Relaxed structures from a DFT study of Ni on Ge's site in Ge4SeS3 (P-1)

They can include metastable forms and reference structures, such as a clean host or a free molecule. Learned potentials proposed many of the starting structures, and made any amorphous part.

A periodic cell (Ge31NiS24Se8, charge +1, atomic moments summing to 2.5 μB), relaxed in r2SCAN+rVV10 with forces of up to 0.12 eV/Å left:
64
Lattice="2.3529 -11.3034 -0.0003 -11.5463 -0.0593 -0.0006 -3.515 2.8268 -10.6645" pbc="T T T"
Ni -1.48 -7.03 -9.804
Ge -6.782 -7.46 -9.403
Ge -10.325 -4.622 -9.418
Ge -13.74 -1.85 -9.394
Ge -8.001 -1.788 -9.438
Ge -5.708 1.076 -9.42
Ge -4.483 -4.625 -9.346
Ge -11.416 0.972 -9.343
S -3.54 -7.821 -9.162
S -9.14 -7.908 -9.101
S -12.712 -4.915 -9.132
S -10.355 -2.218 -9.06
S -4.578 -2.218 -9.054
S -13.804 0.554 -9.113
S -8.072 0.609 -9.069
S -6.861 -5.033 -9.045
Se -0.644 -7.717 -7.513
S -9.781 -5.054 -7.075
S -5.141 0.664 -7.068
S -3.945 -5.053 -7.006
Se -7.469 -2.188 -6.965
S -10.893 0.579 -6.98
Se -6.329 -7.848 -6.914
Se -1.712 -2.132 -6.912
Ge -9.784 -7.454 -6.812
Ge -3.779 -7.457 -6.787
Ge -1.572 -4.691 -6.752
Ge -2.8 1.176 -6.806
Ge -7.409 -4.715 -6.697
Ge -10.75 -1.812 -6.686
Ge -4.965 -1.727 -6.698
Ge -8.521 0.949 -6.688
Ge -4.149 -9.499 -3.952
Ge -7.698 -6.81 -3.951
Ge -1.939 -6.748 -3.955
Ge -5.323 -3.863 -3.978
Ge -8.862 -1.137 -3.966
Ge -11.102 -3.912 -3.947
Ge -3.074 -1.069 -3.944
Ge -9.881 -9.556 -3.825
Se -10.974 -6.447 -3.693
Se -5.2 -6.382 -3.696
Se -6.349 -0.72 -3.729
S -7.519 -9.201 -3.552
S -1.778 -9.127 -3.625
S -8.735 -3.542 -3.635
S -2.961 -3.472 -3.622
Se -12.107 -0.766 -3.638
S -4.652 -9.184 -1.553
S -8.086 -6.334 -1.577
S -2.333 -6.294 -1.591
S -5.812 -3.532 -1.609
S -0.036 -3.484 -1.562
S -9.206 -0.752 -1.589
S -3.511 -0.666 -1.575
S 1.173 -9.149 -1.381
Ge -8.184 -3.928 -1.283
Ge -2.425 -3.884 -1.269
Ge -7.001 -9.658 -1.205
Ge -1.286 -9.571 -1.218
Ge -4.694 -6.758 -1.21
Ge -10.445 -6.74 -1.176
Ge -11.568 -1.153 -1.163
Ge -5.877 -1.121 -1.236

A periodic cell (Ge31NiS24Se8), relaxed in r2SCAN+rVV10:
64
Lattice="2.3529 -11.3034 -0.0003 -11.5463 -0.0593 -0.0006 -3.515 2.8268 -10.6645" pbc="T T T"
Ge -6.832 -7.403 -9.449
Ge -1.086 -7.389 -9.416
Ge -4.532 -4.598 -9.377
Ge -8.031 -1.763 -9.41
Ge -2.263 -1.744 -9.428
Ge -11.475 1.026 -9.373
Ge -5.704 1.058 -9.365
Ge -10.301 -4.637 -9.337
S -9.211 -7.85 -9.098
S -3.462 -7.817 -9.111
S -6.936 -4.984 -9.059
S -10.403 -2.212 -9.078
S -4.635 -2.174 -9.085
S -13.87 0.62 -9.08
S -8.098 0.66 -9.066
S -12.693 -5.036 -9.044
S -9.768 -5.04 -6.988
S -4.012 -4.994 -7.011
S -10.944 0.624 -7.008
S -5.166 0.666 -7.009
Se -6.364 -7.78 -6.943
Se -0.574 -7.776 -6.92
Se -7.531 -2.127 -6.924
Se -1.757 -2.11 -6.93
Ge -9.606 -7.45 -6.726
Ge -3.846 -7.399 -6.731
Ge -7.393 -4.656 -6.696
Ge -1.641 -4.635 -6.679
Ge -10.792 -1.779 -6.713
Ge -5.017 -1.737 -6.718
Ge -8.573 1 -6.698
Ge -2.785 1.008 -6.712
Ge -9.873 -9.507 -3.973
Ge -7.684 -6.778 -3.978
Ge -11.153 -3.856 -3.976
Ge -5.327 -3.885 -3.991
Ge -3.115 -1.154 -3.972
Ge -8.92 -1.084 -3.965
Ge -4.011 -9.515 -3.856
Ge -1.91 -6.86 -3.836
S -7.484 -9.171 -3.668
Se -11.006 -6.377 -3.731
Se -5.192 -6.393 -3.706
S -2.934 -3.575 -3.701
S -8.773 -3.492 -3.684
Se -12.151 -0.745 -3.742
Se -6.407 -0.714 -3.734
S -1.68 -9.221 -3.42
Ni -0.671 -10.043 -1.736
S -4.625 -9.158 -1.559
S 1.183 -9.018 -1.633
S -8.112 -6.305 -1.616
S -5.858 -3.518 -1.627
S -0.073 -3.468 -1.603
S -3.596 -0.782 -1.614
S -9.288 -0.678 -1.591
S -2.336 -6.32 -1.527
Ge -7.021 -9.558 -1.306
Ge -8.232 -3.903 -1.336
Ge -2.463 -3.877 -1.342
Ge -11.661 -1.111 -1.251
Ge -10.472 -6.724 -1.239
Ge -4.707 -6.743 -1.203
Ge -5.916 -1.122 -1.238

A periodic cell (Ge31NiS24Se8, atomic moments summing to 1.7 μB), relaxed in r2SCAN+rVV10 with forces of up to 0.15 eV/Å left:
64
Lattice="2.3529 -11.3034 -0.0003 -11.5463 -0.0593 -0.0006 -3.515 2.8268 -10.6645" pbc="T T T"
Ge -6.841 -7.398 -9.438
Ge -1.096 -7.399 -9.43
Ge -10.298 -4.643 -9.361
Ge -4.533 -4.613 -9.373
Ge -8.041 -1.765 -9.424
Ge -2.259 -1.749 -9.432
Ge -11.471 1.009 -9.379
Ge -5.705 1.048 -9.375
S -9.206 -7.867 -9.1
S -3.46 -7.838 -9.085
S -12.688 -5.04 -9.065
S -6.932 -4.983 -9.052
S -10.408 -2.22 -9.082
S -4.63 -2.199 -9.093
S -13.861 0.614 -9.081
S -8.097 0.657 -9.074
Se -6.352 -7.801 -6.955
S -9.774 -5.042 -7.002
S -3.998 -5.014 -7.023
S -10.941 0.617 -7.017
S -5.166 0.639 -7.022
Se -0.552 -7.784 -6.944
Se -7.53 -2.142 -6.936
Se -1.752 -2.127 -6.939
Ge -9.594 -7.448 -6.719
Ge -3.837 -7.414 -6.716
Ge -7.401 -4.665 -6.684
Ge -1.627 -4.646 -6.699
Ge -10.793 -1.784 -6.712
Ge -5.016 -1.76 -6.712
Ge -8.569 0.981 -6.699
Ge -2.79 0.997 -6.699
Ge -4.155 -9.495 -3.964
Ge -11.108 -3.884 -3.964
Ge -5.327 -3.852 -3.959
Ge -9.9 -9.533 -3.925
Ge -7.706 -6.772 -3.946
Ge -1.939 -6.734 -3.939
Ge -8.875 -1.108 -3.941
Ge -3.098 -1.126 -3.913
S -1.809 -9.115 -3.663
Se -10.978 -6.415 -3.73
Se -5.203 -6.368 -3.729
S -8.732 -3.515 -3.655
S -2.941 -3.53 -3.652
Se -12.132 -0.762 -3.738
Se -6.36 -0.705 -3.717
S -7.526 -9.17 -3.649
Ni -1.019 -9.75 -1.676
S -4.617 -9.174 -1.597
S 1.129 -9.133 -1.573
S -8.103 -6.328 -1.582
S -2.311 -6.338 -1.563
S -5.81 -3.513 -1.588
S -0.024 -3.493 -1.588
S -9.253 -0.684 -1.574
S -3.49 -0.673 -1.555
Ge -7.008 -9.561 -1.285
Ge -8.197 -3.909 -1.298
Ge -2.417 -3.903 -1.296
Ge -10.477 -6.786 -1.239
Ge -4.686 -6.756 -1.24
Ge -11.632 -1.126 -1.245
Ge -5.851 -1.092 -1.23

A periodic cell (Ge31NiS24Se8, charge +2, atomic moments summing to 1.7 μB), relaxed in r2SCAN+rVV10:
64
Lattice="2.3529 -11.3034 -0.0003 -11.5463 -0.0593 -0.0006 -3.515 2.8268 -10.6645" pbc="T T T"
Ge -6.815 -7.418 -9.454
Ge -2.239 -1.74 -9.477
Ge -1.057 -7.422 -9.431
Ge -10.255 -4.646 -9.36
Ge -4.502 -4.616 -9.393
Ge -8.017 -1.764 -9.442
Ge -11.462 1.006 -9.4
Ge -5.698 1.036 -9.395
S -9.187 -7.879 -9.109
S -3.442 -7.851 -9.113
S -4.571 -2.212 -9.065
S -13.841 0.59 -9.073
S -8.077 0.627 -9.062
S -12.623 -5.065 -9.039
S -6.878 -5.002 -9.04
S -10.348 -2.237 -9.046
S -3.956 -5.038 -7.059
Se -6.34 -7.807 -6.963
S -9.722 -5.069 -7.027
Se -7.477 -2.167 -6.978
Se -1.707 -2.152 -7.005
S -10.932 0.59 -7.033
S -5.143 0.617 -7.033
Se -0.538 -7.8 -6.933
Ge -9.573 -7.478 -6.73
Ge -3.824 -7.443 -6.738
Ge -7.363 -4.68 -6.684
Ge -1.6 -4.664 -6.686
Ge -10.771 -1.791 -6.682
Ge -4.987 -1.761 -6.696
Ge -8.575 0.981 -6.677
Ge -2.78 0.989 -6.686
Ge -7.703 -6.765 -3.999
Ge -11.153 -3.883 -3.981
Ge -5.352 -3.854 -4.011
Ge -9.908 -9.506 -3.938
Ge -4.127 -9.482 -3.93
Ge -1.933 -6.77 -3.931
Ge -8.93 -1.067 -3.941
Ge -3.138 -1.085 -3.938
Se -11.003 -6.39 -3.685
Se -5.216 -6.35 -3.704
Se -12.173 -0.741 -3.721
Se -6.424 -0.693 -3.705
S -7.536 -9.148 -3.638
S -1.792 -9.13 -3.555
S -8.805 -3.465 -3.623
S -2.988 -3.487 -3.64
S -5.886 -3.482 -1.651
Ni -0.981 -9.775 -1.57
S -4.639 -9.135 -1.575
S 1.154 -9.118 -1.568
S -8.121 -6.3 -1.621
S -2.347 -6.3 -1.564
S -0.115 -3.466 -1.619
S -9.329 -0.668 -1.587
S -3.544 -0.696 -1.579
Ge -7.033 -9.543 -1.274
Ge -8.23 -3.914 -1.295
Ge -2.473 -3.887 -1.297
Ge -10.456 -6.787 -1.203
Ge -4.7 -6.732 -1.211
Ge -5.901 -1.085 -1.229
Ge -0.148 -1.055 -1.24

A periodic cell (Ge31NiS24Se8, charge +2), relaxed in r2SCAN+rVV10 with forces of up to 0.18 eV/Å left:
64
Lattice="2.3529 -11.3034 -0.0003 -11.5463 -0.0593 -0.0006 -3.515 2.8268 -10.6645" pbc="T T T"
Ge -12.573 -7.424 -9.566
Ge -6.907 -7.377 -9.596
Ge -5.762 1.022 -9.575
S -3.505 -7.79 -9.452
Ge -4.551 -4.566 -9.526
Ge -13.784 -1.806 -9.493
Ge -8.015 -1.767 -9.454
Ge -11.5 1.035 -9.452
Ge -10.22 -4.644 -9.355
S -9.26 -7.861 -9.158
S -12.599 -5.037 -9.062
S -6.916 -4.964 -9.113
S -4.574 -2.178 -9.123
S -13.848 0.582 -9.112
S -8.103 0.626 -9.09
S -10.34 -2.237 -9.046
S -3.979 -5.038 -7.185
S -5.169 0.651 -7.164
Se -6.371 -7.777 -7.086
S -10.924 0.603 -7.108
Se -0.609 -7.801 -7.018
Ge -3.87 -7.419 -6.978
S -9.724 -5.07 -7.018
Se -7.475 -2.151 -6.984
Se -1.701 -2.166 -7.034
Ge -9.628 -7.49 -6.764
Ge -4.988 -1.717 -6.757
Ge -7.346 -4.684 -6.729
Ge -1.623 -4.693 -6.728
Ge -10.767 -1.774 -6.705
Ge -8.571 1.023 -6.722
Ge -2.831 0.998 -6.746
Ge -7.691 -6.734 -3.969
Ge -11.159 -3.88 -3.977
Ge -5.379 -3.85 -3.971
Ge -9.982 -9.449 -3.868
Ge -8.945 -1.043 -3.936
Ge -3.223 -1.036 -3.858
Ge -3.834 -9.49 -3.703
S -7.569 -9.122 -3.656
Ge -1.83 -7.031 -3.707
Se -5.191 -6.361 -3.719
S -3.022 -3.468 -3.654
Se -12.247 -0.699 -3.723
Se -10.952 -6.385 -3.602
S -8.8 -3.451 -3.58
Se -6.419 -0.702 -3.63
S -1.544 -9.318 -2.918
S -8.077 -6.282 -1.567
S -5.891 -3.497 -1.583
S -0.12 -3.448 -1.631
S -9.348 -0.646 -1.594
S -4.671 -9.127 -1.494
S -2.338 -6.269 -1.487
S 1.251 -9.063 -1.441
S -3.58 -0.805 -1.439
Ge -7.082 -9.525 -1.292
Ge -8.226 -3.907 -1.264
Ge -2.477 -3.851 -1.317
Ge -0.154 -1.044 -1.277
Ge -4.718 -6.698 -1.201
Ge -5.923 -1.131 -1.167
Ge -10.393 -6.754 -1.128
Ni -0.655 -10.034 -1.011

A periodic cell (Ge31NiS24Se8, charge -2), relaxed in r2SCAN+rVV10:
64
Lattice="2.3529 -11.3034 -0.0003 -11.5463 -0.0593 -0.0006 -3.515 2.8268 -10.6645" pbc="T T T"
Ge -1.155 -7.353 -9.562
Ge -6.816 -7.436 -9.431
Ge -10.292 -4.642 -9.363
Ge -13.766 -1.787 -9.412
Ge -8.003 -1.785 -9.435
Ge -11.47 1.017 -9.354
Ge -5.719 1.09 -9.447
Ge -4.474 -4.611 -9.341
S -9.181 -7.866 -9.05
S -3.489 -7.806 -9.069
S -12.687 -5.004 -9.06
S -10.375 -2.219 -9.069
S -8.091 0.631 -9.073
S -6.889 -5.01 -9.037
S -4.587 -2.194 -9.049
S -13.84 0.615 -9.013
Se -0.584 -7.729 -6.997
S -9.753 -5.039 -6.994
S -3.959 -5.013 -6.975
S -10.916 0.605 -7
S -5.195 0.665 -7.044
Se -6.339 -7.806 -6.924
Se -7.501 -2.145 -6.927
Se -1.729 -2.108 -6.915
Ge -9.637 -7.448 -6.673
Ge -3.813 -7.426 -6.684
Ge -7.379 -4.668 -6.678
Ge -1.584 -4.637 -6.662
Ge -10.773 -1.786 -6.688
Ge -4.994 -1.716 -6.675
Ge -8.543 0.977 -6.681
Ge -2.858 1.085 -6.614
Ge -4.179 -9.501 -3.984
Ge -1.947 -6.728 -3.994
Ge -5.261 -3.857 -3.952
Ge -7.706 -6.807 -3.934
Ge -11.117 -3.901 -3.92
Ge -8.859 -1.087 -3.907
Ge -10.176 -9.543 -3.801
S -1.847 -9.096 -3.824
Ge -3.134 -0.871 -3.795
Se -12.098 -0.778 -3.784
S -7.56 -9.166 -3.652
Se -10.965 -6.434 -3.717
Se -5.182 -6.391 -3.74
S -2.925 -3.512 -3.662
Se -6.332 -0.724 -3.711
S -8.74 -3.495 -3.647
Ni -0.63 -10.044 -2.35
S -4.593 -9.17 -1.603
S -2.304 -6.362 -1.601
S -8.085 -6.331 -1.574
S -5.792 -3.524 -1.589
S -0.052 -3.478 -1.57
S -9.278 -0.664 -1.562
S 1.168 -9.146 -1.42
S -3.418 -0.714 -1.434
Ge -7.014 -9.52 -1.348
Ge -4.664 -6.767 -1.266
Ge -8.173 -3.926 -1.304
Ge -2.464 -3.917 -1.349
Ge -11.676 -1.105 -1.309
Ge 1.065 -6.788 -1.212
Ge -5.755 -1.077 -1.209

A periodic cell (Ge31NiS24Se8, charge -1, atomic moments summing to 0.9 μB), relaxed in r2SCAN+rVV10 with forces of up to 0.18 eV/Å left:
64
Lattice="2.3529 -11.3034 -0.0003 -11.5463 -0.0593 -0.0006 -3.515 2.8268 -10.6645" pbc="T T T"
Ge -6.836 -7.416 -9.451
Ge -1.113 -7.385 -9.446
Ge -10.308 -4.637 -9.352
Ge -4.522 -4.61 -9.373
Ge -8.036 -1.772 -9.422
Ge -2.26 -1.736 -9.43
Ge -11.492 1.027 -9.371
Ge -5.72 1.064 -9.378
S -9.21 -7.852 -9.08
S -3.472 -7.823 -9.076
S -12.699 -5.028 -9.052
S -6.928 -4.995 -9.053
S -10.406 -2.213 -9.07
S -4.627 -2.19 -9.077
S -13.877 0.619 -9.057
S -8.107 0.647 -9.066
S -9.771 -5.036 -6.994
S -3.998 -5.003 -7.001
S -10.956 0.624 -7.006
S -5.186 0.659 -7.01
Se -6.363 -7.791 -6.94
Se -0.579 -7.759 -6.935
Se -7.531 -2.134 -6.926
Se -1.763 -2.104 -6.925
Ge -9.617 -7.442 -6.705
Ge -3.846 -7.411 -6.696
Ge -7.397 -4.658 -6.693
Ge -1.629 -4.631 -6.674
Ge -10.805 -1.773 -6.698
Ge -5.021 -1.738 -6.702
Ge -8.582 0.992 -6.688
Ge -2.815 1.03 -6.669
Ge -4.1 -9.504 -3.96
Ge -7.699 -6.774 -3.958
Ge -5.308 -3.871 -3.97
Ge -9.948 -9.508 -3.874
Ge -1.93 -6.789 -3.938
Ge -11.131 -3.88 -3.948
Ge -8.886 -1.085 -3.931
Ge -3.121 -1.103 -3.88
S -7.514 -9.163 -3.675
Se -10.975 -6.401 -3.729
Se -5.193 -6.385 -3.739
S -2.93 -3.556 -3.679
S -8.754 -3.494 -3.667
Se -12.13 -0.758 -3.744
Se -6.37 -0.725 -3.727
S -1.776 -9.144 -3.63
Ni -0.718 -9.995 -1.927
S -4.613 -9.167 -1.6
S -2.315 -6.351 -1.568
S -8.091 -6.313 -1.591
S -5.826 -3.53 -1.602
S -0.055 -3.479 -1.583
S -9.277 -0.667 -1.57
S 1.206 -9.065 -1.542
S -3.524 -0.783 -1.542
Ge -7.005 -9.532 -1.324
Ge -8.202 -3.911 -1.319
Ge -2.455 -3.922 -1.324
Ge -11.66 -1.111 -1.263
Ge -10.468 -6.773 -1.237
Ge -4.683 -6.761 -1.246
Ge -5.85 -1.109 -1.237

A periodic cell (Ge31NiS24Se8, charge +1, atomic moments summing to 1 μB), relaxed in r2SCAN+rVV10 with forces of up to 0.12 eV/Å left:
64
Lattice="2.3529 -11.3034 -0.0003 -11.5463 -0.0593 -0.0006 -3.515 2.8268 -10.6645" pbc="T T T"
Ge -6.813 -7.415 -9.456
Ge -2.248 -1.758 -9.458
Ge -1.065 -7.414 -9.433
Ge -10.281 -4.642 -9.364
Ge -4.518 -4.624 -9.395
Ge -8.022 -1.766 -9.434
Ge -11.464 1.007 -9.395
Ge -5.688 1.036 -9.374
S -9.182 -7.874 -9.102
S -3.432 -7.847 -9.085
S -6.907 -5.004 -9.057
S -10.379 -2.224 -9.073
S -4.602 -2.214 -9.093
S -13.846 0.595 -9.081
S -8.078 0.644 -9.07
S -12.658 -5.059 -9.044
Se -6.342 -7.8 -6.96
S -9.747 -5.062 -7.021
S -3.977 -5.026 -7.043
Se -7.509 -2.152 -6.954
Se -1.731 -2.14 -6.965
S -10.932 0.6 -7.032
S -5.148 0.626 -7.02
Se -0.544 -7.798 -6.944
Ge -9.588 -7.465 -6.726
Ge -3.829 -7.423 -6.719
Ge -7.382 -4.671 -6.69
Ge -1.616 -4.653 -6.685
Ge -10.778 -1.793 -6.707
Ge -4.997 -1.771 -6.713
Ge -8.567 0.984 -6.698
Ge -2.776 0.987 -6.698
Ge -9.883 -9.524 -3.951
Ge -7.695 -6.774 -3.985
Ge -11.136 -3.881 -3.973
Ge -5.341 -3.864 -3.983
Ge -8.902 -1.085 -3.957
Ge -4.118 -9.502 -3.945
Ge -1.933 -6.766 -3.922
Ge -3.12 -1.11 -3.933
Se -10.995 -6.405 -3.714
Se -5.206 -6.37 -3.701
S -8.765 -3.49 -3.658
S -2.961 -3.515 -3.66
Se -12.15 -0.755 -3.744
Se -6.385 -0.709 -3.725
S -7.514 -9.162 -3.65
S -1.79 -9.127 -3.592
Ni -0.953 -9.8 -1.635
S -4.62 -9.155 -1.591
S 1.16 -9.116 -1.589
S -8.116 -6.314 -1.616
S -2.331 -6.318 -1.563
S -5.853 -3.499 -1.618
S -0.074 -3.473 -1.603
S -9.294 -0.679 -1.587
S -3.518 -0.703 -1.564
Ge -7.013 -9.559 -1.288
Ge -8.223 -3.911 -1.314
Ge -2.453 -3.884 -1.309
Ge -10.462 -6.781 -1.229
Ge -4.69 -6.749 -1.209
Ge -11.666 -1.113 -1.248
Ge -5.881 -1.095 -1.235

A periodic cell (Ge31NiS24Se8, atomic moments summing to 1.8 μB), relaxed in r2SCAN+rVV10 with forces of up to 0.14 eV/Å left:
64
Lattice="2.3529 -11.3034 -0.0003 -11.5463 -0.0593 -0.0006 -3.515 2.8268 -10.6645" pbc="T T T"
Ge -12.581 -7.444 -9.518
Ge -6.853 -7.349 -9.529
Ge -4.601 -4.606 -9.465
Ge -5.719 0.992 -9.479
Ge -10.274 -4.648 -9.357
Ge -8.033 -1.794 -9.432
Ge -2.221 -1.792 -9.431
Ge -11.429 0.986 -9.389
S -3.464 -7.826 -9.294
S -9.178 -7.873 -9.132
S -12.654 -5.049 -9.058
S -6.971 -4.96 -9.064
S -10.395 -2.228 -9.069
S -4.615 -2.224 -9.118
S -13.817 0.574 -9.093
S -8.093 0.627 -9.087
S -4.009 -5.011 -7.12
S -5.149 0.652 -7.085
Se -6.356 -7.797 -7.044
Se -0.572 -7.814 -6.975
S -9.769 -5.067 -6.998
S -10.914 0.605 -7.018
Ge -3.857 -7.398 -6.867
Se -1.739 -2.152 -6.928
Se -7.516 -2.143 -6.932
Ge -9.602 -7.476 -6.738
Ge -7.397 -4.67 -6.672
Ge -1.643 -4.679 -6.697
Ge -10.774 -1.799 -6.699
Ge -5.007 -1.746 -6.737
Ge -8.541 0.99 -6.713
Ge -2.778 0.977 -6.737
Ge -5.331 -3.853 -3.968
Ge -9.947 -9.526 -3.859
Ge -7.706 -6.762 -3.94
Ge -11.12 -3.912 -3.943
Ge -8.847 -1.09 -3.925
Ge -3.101 -1.07 -3.867
Ge -3.9 -9.502 -3.797
Ge -1.866 -6.961 -3.771
Se -5.194 -6.377 -3.776
S -7.544 -9.154 -3.657
Se -10.94 -6.438 -3.67
S -8.739 -3.51 -3.65
S -2.954 -3.511 -3.677
Se -12.118 -0.758 -3.731
Se -6.323 -0.727 -3.681
S -1.662 -9.221 -3.003
S -4.69 -9.138 -1.553
S -8.063 -6.321 -1.569
S -5.809 -3.534 -1.588
S -0.04 -3.495 -1.586
S -9.253 -0.678 -1.572
S 1.285 -9.169 -1.467
S -2.354 -6.265 -1.521
S -3.419 -0.815 -1.477
Ge -7.057 -9.549 -1.292
Ge -4.735 -6.707 -1.271
Ge -8.196 -3.907 -1.298
Ge -2.456 -3.849 -1.318
Ge -11.621 -1.14 -1.258
Ge -10.414 -6.831 -1.182
Ge -5.791 -1.128 -1.197
Ni -0.816 -9.908 -0.887

A periodic cell (Ge31NiS24Se8, atomic moments summing to 1.8 μB), relaxed in r2SCAN+rVV10:
64
Lattice="2.3529 -11.3034 -0.0003 -11.5463 -0.0593 -0.0006 -3.515 2.8268 -10.6645" pbc="T T T"
Ge -6.868 -7.357 -9.463
Ge -1.097 -7.359 -9.489
Ge -4.575 -4.591 -9.393
Ge -8.052 -1.759 -9.415
Ge -2.254 -1.753 -9.407
Ge -11.475 1.025 -9.363
Ge -5.745 1.052 -9.431
Ge -10.308 -4.618 -9.346
S -3.496 -7.795 -9.221
S -9.215 -7.842 -9.097
S -10.417 -2.199 -9.061
S -4.636 -2.189 -9.081
S -13.858 0.608 -9.066
S -8.121 0.662 -9.069
S -12.694 -5.017 -9.049
S -6.967 -4.953 -9.039
Se -6.386 -7.78 -6.976
S -9.793 -5.03 -6.987
S -4.018 -4.988 -7.047
S -10.946 0.631 -6.999
S -5.184 0.687 -7.042
Se -0.607 -7.771 -6.949
Se -7.538 -2.117 -6.92
Se -1.755 -2.117 -6.909
Ge -3.87 -7.391 -6.817
Ge -9.642 -7.437 -6.713
Ge -7.419 -4.645 -6.662
Ge -1.647 -4.642 -6.678
Ge -10.794 -1.772 -6.69
Ge -5.031 -1.708 -6.707
Ge -8.575 1.006 -6.69
Ge -2.814 1.023 -6.702
Ge -5.33 -3.847 -3.95
Ge -9.927 -9.517 -3.883
Ge -4.004 -9.5 -3.855
Ge -7.708 -6.751 -3.919
Ge -11.124 -3.888 -3.941
Ge -8.877 -1.086 -3.922
Ge -3.11 -1.096 -3.88
Ge -1.896 -6.863 -3.837
Se -10.959 -6.418 -3.689
Se -5.202 -6.363 -3.736
S -2.948 -3.52 -3.65
Se -12.137 -0.75 -3.714
Se -6.358 -0.715 -3.684
S -7.54 -9.148 -3.64
S -8.747 -3.499 -3.644
S -1.704 -9.184 -3.267
S -4.667 -9.146 -1.557
S -8.099 -6.306 -1.556
S -5.825 -3.513 -1.576
S -0.04 -3.483 -1.572
S -9.262 -0.668 -1.559
S 1.228 -9.137 -1.499
S -2.339 -6.291 -1.526
S -3.46 -0.769 -1.496
Ge -7.043 -9.54 -1.272
Ge -8.213 -3.892 -1.287
Ge -2.443 -3.87 -1.289
Ni -0.889 -9.85 -1.221
Ge -10.459 -6.79 -1.191
Ge -4.717 -6.724 -1.237
Ge -11.632 -1.125 -1.231
Ge -5.838 -1.108 -1.194

A periodic cell (Ge31NiS24Se8, charge -1, atomic moments summing to 0.9 μB), relaxed in r2SCAN+rVV10 with forces of up to 0.22 eV/Å left:
64
Lattice="2.3529 -11.3034 -0.0003 -11.5463 -0.0593 -0.0006 -3.515 2.8268 -10.6645" pbc="T T T"
Ge -6.863 -7.412 -9.456
Ge -1.137 -7.378 -9.457
Ge -10.318 -4.642 -9.369
Ge -4.541 -4.607 -9.389
Ge -8.068 -1.763 -9.446
Ge -2.284 -1.722 -9.439
Ge -11.504 1.014 -9.379
Ge -5.744 1.064 -9.394
S -9.236 -7.866 -9.095
S -3.496 -7.824 -9.086
S -12.707 -5.016 -9.061
S -6.942 -4.988 -9.065
S -10.435 -2.219 -9.084
S -4.65 -2.187 -9.1
S -13.893 0.63 -9.063
S -8.132 0.654 -9.085
Se -6.379 -7.791 -6.955
Se -0.59 -7.756 -6.959
S -9.783 -5.038 -7.004
S -4.016 -5.007 -7.021
Se -7.555 -2.138 -6.952
S -10.974 0.62 -7.014
S -5.211 0.651 -7.034
Se -1.782 -2.109 -6.942
Ge -9.627 -7.442 -6.717
Ge -3.865 -7.411 -6.708
Ge -7.41 -4.66 -6.697
Ge -1.647 -4.63 -6.684
Ge -10.823 -1.775 -6.71
Ge -5.045 -1.747 -6.719
Ge -8.599 0.989 -6.701
Ge -2.848 1.032 -6.67
Ge -4.199 -9.48 -3.992
Ge -7.725 -6.774 -3.955
Ge -1.955 -6.763 -3.974
Ge -11.128 -3.899 -3.959
Ge -5.33 -3.856 -3.964
Ge -8.918 -1.096 -3.953
Ge -3.141 -1.118 -3.898
Ge -10.03 -9.516 -3.829
Se -5.209 -6.37 -3.751
Se -6.412 -0.705 -3.754
S -7.559 -9.157 -3.679
S -1.865 -9.126 -3.726
Se -10.981 -6.421 -3.723
S -8.757 -3.502 -3.668
S -2.956 -3.549 -3.671
Se -12.163 -0.755 -3.732
Ni -0.749 -9.876 -1.998
S -4.642 -9.165 -1.617
S -8.088 -6.297 -1.587
S -2.32 -6.342 -1.589
S -5.832 -3.498 -1.602
S -0.052 -3.5 -1.589
S -9.304 -0.667 -1.589
S -3.556 -0.706 -1.584
S 1.228 -9.054 -1.483
Ge -7.039 -9.527 -1.333
Ge -4.686 -6.759 -1.264
Ge -8.202 -3.895 -1.316
Ge -2.453 -3.916 -1.316
Ge -5.868 -1.063 -1.269
Ge -0.13 -1.071 -1.261
Ge -10.462 -6.762 -1.22

A periodic cell (Ge31NiS24Se8, charge -1, atomic moments summing to 0.9 μB), relaxed in r2SCAN+rVV10 with forces of up to 0.20 eV/Å left:
64
Lattice="2.3529 -11.3034 -0.0003 -11.5463 -0.0593 -0.0006 -3.515 2.8268 -10.6645" pbc="T T T"
Ge -6.833 -7.419 -9.446
Ge -1.106 -7.384 -9.448
Ge -10.293 -4.647 -9.353
Ge -4.515 -4.613 -9.38
Ge -8.03 -1.769 -9.436
Ge -2.247 -1.732 -9.427
Ge -11.472 1.01 -9.371
Ge -5.711 1.064 -9.393
S -9.203 -7.87 -9.08
S -3.467 -7.826 -9.072
S -6.916 -4.995 -9.054
S -10.395 -2.222 -9.073
S -4.614 -2.192 -9.09
S -13.859 0.621 -9.053
S -8.099 0.651 -9.079
S -12.679 -5.025 -9.044
S -9.752 -5.044 -6.99
S -3.985 -5.006 -7.012
S -10.94 0.615 -7.006
S -5.179 0.651 -7.03
Se -6.344 -7.797 -6.945
Se -0.556 -7.758 -6.946
Se -7.526 -2.145 -6.939
Se -1.753 -2.111 -6.926
Ge -9.593 -7.448 -6.7
Ge -3.831 -7.409 -6.698
Ge -7.377 -4.669 -6.685
Ge -1.616 -4.632 -6.667
Ge -10.792 -1.78 -6.699
Ge -5.015 -1.744 -6.712
Ge -8.566 0.984 -6.695
Ge -2.817 1.03 -6.659
Ge -4.193 -9.484 -3.991
Ge -1.927 -6.766 -3.962
Ge -5.299 -3.856 -3.956
Ge -7.697 -6.779 -3.936
Ge -11.096 -3.915 -3.944
Ge -8.882 -1.103 -3.94
Ge -3.105 -1.109 -3.881
Ge -10.006 -9.531 -3.803
S -7.533 -9.162 -3.666
S -1.86 -9.132 -3.75
Se -10.948 -6.439 -3.705
Se -5.18 -6.371 -3.74
S -8.725 -3.511 -3.656
S -2.925 -3.545 -3.659
Se -12.124 -0.768 -3.723
Se -6.375 -0.706 -3.749
Ni -0.713 -9.834 -2.028
S -4.613 -9.173 -1.611
S -8.062 -6.304 -1.57
S -2.294 -6.347 -1.578
S -5.792 -3.497 -1.594
S -0.015 -3.513 -1.576
S -9.262 -0.674 -1.577
S -3.511 -0.666 -1.573
S 1.274 -9.085 -1.445
Ge -7.006 -9.533 -1.319
Ge -4.66 -6.766 -1.255
Ge -8.166 -3.897 -1.304
Ge -2.417 -3.918 -1.307
Ge -11.633 -1.143 -1.252
Ge -5.826 -1.054 -1.264
Ge -10.435 -6.785 -1.198
